We ran GGA-PBEsol on orthorhombic ordered PbSe0.5Te0.5 (space group Pmm2, No. 25) (ε_[010] = +2.4%, uniaxial) and found that its lowest ω_opt(Γ) (< 0 if imaginary) is -51.03 cm⁻¹.